Calculated properties

Formula & System & Method & Remark & Binding energy (positive if bound) relative to interstitial F 5.5 Å into the amorphous HfO$_{2}$, Fermi level at the VBM of amorphous InGaZnO$_{4}$ [eV] & Fluorine binding energy with respect to interstitial F 5.5 Å into amorphous HfO$_{2}$ (positive = bound), Fermi level in the middle of the amorphous InGaZnO$_{4}$ band gap [eV] \\
\hline
defect complex of an oxygen vacancy and an added fluorine atom near the a-HfO$_{2}$/a-InGaZnO$_{4}$ heterointerface & z = 0.0 Å into amorphous HfO$_{2}$, with z = 0 at interface 1 & HSE06 & one site in one model; includes a wider rearrangement of the stack; a lower structure may be missing; not checked against measurements & 0.87 & 0.87 \\